[a mean-field microkinetic model on optB88-vdW//rev-vdW-DF2 (worse than guessing on published processes)] Ru(101̄5) substrate under thermal ALD of Ru (Ru(cymene)(chd) dose, then O₂, then H₂), doses: 10 Pa for 2 s then 100 Pa for 10 s then 100 Pa for 10 s, with 5 s purges, chd: 1,3-cyclohexadiene, cymene: p-cymene (remark: this model missed its lab check; every site acts as a step edge in the model; the precursor already loosens a ligand as it lands; the model has no sink for the precursor's carbon, so any that stays limits growth; no growth of Ru; that may be false, as this functional puts deposition too far uphill; not yet steady; a gap in growth may be false, as a full layer can jam in the model): net number of Ru atoms deposited per unit area per cycle at 100 °C = 0.00 atoms/nm²